Simulation summary

formula & space group & case & functional & remark & result \\
\hline
GaSb & F$\bar{4}$3m, cubic & Ca on Ga's site at the antiphase boundary on (110), q = -1 & PBEsol on rescaled r2SCAN geometries (VASP) & not checked against measurements; at some site the defect moved away as it relaxed & segregation energy (on the site nearest the fault plane, negative if bound) 0.187 eV; segregation energy (on the lowest site near the fault, negative if bound) -0.064 eV \\
gas-phase ion-pair formation e⁻ + Mo(CO)5(PMe3) → Mo(CO)5⁻ + PMe3⁺ + e⁻ & - & - & r2SCAN-D4//ωB97X-D3(BJ) & not checked against measurements & thermochemical threshold energy at 0 K 7.35 eV \\
amorphous HfO2 with 6.7 OH per nm² & - & reaction O-H* + HfCp2Me2 → O-Hf(C5H5)Me2* + CpH (HfCp2Me2 = bis(cyclopentadienyl)dimethylhafnium) at a full inhibitor layer of butanethiol (bound by BuSH + OH* → C4H9S* + H2O; 3.3 per nm²), 1.19 nm² cell, gas at 10 Pa & transition-state theory on r2SCAN+rVV10 & not checked against measurements; a surface atom is drawn up, over an unknown barrier; an unconfirmed saddle; one patch of a glass that a learned potential made; with estimated vibrations & log10 of the prefactor of the reaction from the adsorbed state in s⁻¹ (250 °C) 11.3; log10 of the rate constant of the reaction from the adsorbed state in s⁻¹ (250 °C) -16.1 \\
the gas-phase reaction Co(acnac)2 → Co(acnac) + acnac & - & acnac: 4-methylamino-3-penten-2-onato & a collision-limit estimate on ωB97M(2)//PBE0-D3(BJ) & not checked against measurements; a ground state's spin is unsure & log10 of an upper bound on the high-pressure rate constant in s⁻¹ (200 °C) -24.9; log10 of an upper bound on the high-pressure rate constant in s⁻¹ (300 °C) -16.9; log10 of an upper bound on the high-pressure rate constant in s⁻¹ (400 °C) -11.3 \\
amorphous In-Ga oxide (In:Ga = 1:2) & - & Ga atom (bonded to 5 O; 3.96 Å from the defect) at an O vacancy holding two H (charge +2; as one H on metal and a hydroxyl; the missing O was bonded to 4 Ga; nearest metals Ga at 1.8 Å, Ga at 2.0 Å, Ga at 2.2 Å, Ga at 2.2 Å and Ga at 3.3 Å) & DFT (r2SCAN) & not checked against measurements; a learned potential made the glass; without the cell's charged background, about 0.2 eV higher per unit of positive charge; with the core hole its sign may differ & initial-state Ga 1s binding-energy shift (relative to its element's mean in the defect-free film) -0.30 eV; initial-state Ga 1s binding-energy shift (relative to the same atom without the defect) -0.09 eV \\
gaseous tris(isopropylcyclopentadienyl)lanthanum (La(iPrCp)3) & - & C atom (bonded to H, 2 C and La; C-C 1.41 Å, C-La 2.85 Å; one of 6 alike), isolated molecule & RPBE ΔSCF on r2SCAN+rVV10 geometries & its lab check passed, but lacked some of these elements & core-level C 1s binding energy (from the vacuum level, calibrated to one measured line) 289.09 eV; core-level C 1s binding-energy shift (relative to C bonded to 4 H in gaseous CH4) -1.75 eV \\
reaction Ru(cyclo[C(CHCH3)CHCHCHCH])(EtCp)* → Ru(EtCp)* + cyclo[C(CHCH3)CHCHCHCH]* on Ru(0001) & - & - & RPBE//rev-vdW-DF2 & - & activation barrier from the adsorbed reactant 0.18 eV \\
clean TiN(100) & - & reaction CF3C2H4SH → C3H4F3S* + H* (by C-H scission, with the H going to the surface's N), supercell area of 1.16 nm² & r2SCAN+rVV10 & not checked against measurements & reaction energy (from the separated reactants to the adsorbed products, with the surface annealed) -0.42 eV \\
Ca-doped SrZrO$_{3}$ perovskite (2 Ca replacing Sr per 8 f.u.) & - & P21/m, one SQS, σ$_{ij}$ = 0 & r2SCAN+rVV10 & not checked against measurements & mean bond length of Ca 2.509 Å; shortest bond of Ca 2.387 Å; effective coordination number of Ca 6.5; largest displacement of Ca from its ideal site 0.26 Å; mean bond length of Sr 2.635 Å; shortest bond of Sr 2.470 Å \\
amorphous In-Ga-Zn oxide (In:Ga:Zn = 1:1:2) & - & O atom (bonded to 2 In, 1 Ga and 1 Zn; 2.65 Å from the defect) at interstitial H (charge -1; as H on metal; nearest metals Zn at 1.5 Å, In at 2.0 Å, In at 3.3 Å, Zn at 3.6 Å and In at 3.7 Å) & DFT (r2SCAN) & not checked against measurements; a learned potential made the glass; usually not the lowest form at this charge; includes a lasting rearrangement of the glass; without the cell's charged background, about 0.2 eV higher per unit of positive charge; with the core hole its sign may differ & initial-state O 1s binding-energy shift (relative to its element's mean in the defect-free film) -0.54 eV; initial-state O 1s binding-energy shift (relative to the same atom without the defect) -0.22 eV \\
aqueous conversion of [Ta(H3SiO4)2(OH)3(H2O)] (octahedral, singlet, ligand bound by 2 O, protonated at O ×6) to [TaO(H3SiO4)2(OH)(H2O)2] (octahedral, singlet, ligand bound by 2 O, protonated at O ×6) & - & balanced by liquid water; ligand, in any protonation state: silicate & ωB97M-V/SMD//B3LYP-D4 with 12 explicit outer waters and a learned potential's vibrations & not checked against measurements; unsure by about 10 kJ/mol & standard Gibbs energy change at 25 °C 8.0 kJ/mol \\
beta-Si$_{3}$N$_{4}$ & P6$_{3}$/m, hexagonal & defect pair of an oxygen substitutional on nitrogen and a phosphorus substitutional on silicon, lowest formation energy configuration for each q & hybrid DFT (HSE06) & the pair may not be bound; not checked against measurements & change in formation energy at a hydrostatic volume change of -1.5% (charge +2, Fermi level at the valence band top) -73 meV; change in formation energy at a hydrostatic volume change of +1.5% (charge +2, Fermi level at the valence band top) 67 meV; change in formation energy at -2% biaxial strain in the (001) plane (charge +2, Fermi level at the valence band top) -120 meV; change in formation energy at +2% biaxial strain in the (001) plane (charge +2, Fermi level at the valence band top) 70 meV; change in formation energy at -1% strain under uniaxial stress along [100] in the most favourable orientation (charge +2, Fermi level at the valence band top) -20 meV; change in formation energy at +1% strain under uniaxial stress along [100] in the most favourable orientation (charge +2, Fermi level at the valence band top) 3 meV \\
reaction Ir(acac)(CO)2(g) + 3/2 O2(g) → Ir(s) + 7 CO(g) + 7/2 H2(g) & - & acac: acetylacetonate & ωB97M-V with measured sublimation enthalpies & this method missed its lab check & reaction enthalpy at 298 K -0.93 eV \\
F-terminated β-Ga$_{2}$O$_{3}$(010) (11.6 F/nm²) & - & reaction Ga* + 3 F* + CO(g) → Ga vacancy + GaF3(CO)(g) at a top Ga atom (originally bonded to 3 F and 2 O), cell area 1.37 nm² & RPBE//r2SCAN+rVV10 & not checked against measurements; the surface is metastable, as it has a lower form & overall reaction energy per atom removed 1.87 eV \\
gaseous RuCpCl & - & name: chloro(cyclopentadienyl)ruthenium & ωB97M-V//ωB97X-D3(BJ) & a ground state's spin is unsure & Ru 4d share of the extra electron's orbital in the relaxed anion 62 %; C 2p share of the extra electron's orbital in the relaxed anion 29 %; Cl 3p share of the extra electron's orbital in the relaxed anion 5 %; root-mean-square radius of the extra electron's orbital in the relaxed anion 1.8 Å \\
Si & - & manganese interstitial, total spin moment of 4 μB in the +1 charge state and 3 μB in the 0 charge state & DD-r2SCAN & - & mass-weighted displacement ΔQ between the charge states (+1/0) 1.13 amu^½ Å; largest displacement of an atom between the charge states (+1/0) 0.08 Å \\